Calculated properties

Formula & Symmetry & Method & Remark & E$_{mix}$ (ref. AgIn$_{5}$Se$_{8}$ and AgAl$_{5}$Se$_{8}$, both P$\bar{4}$2m) [meV per atom] \\
\hline
AgAl$_{3}$In$_{2}$Se$_{8}$ & #81 & rVV10 & doubtful: it includes the strain energy of another functional's geometry & -1.783 \\
AgAl$_{2}$In$_{3}$Se$_{8}$ & #81 & rVV10 & doubtful: it includes the strain energy of another functional's geometry & -4.203 \\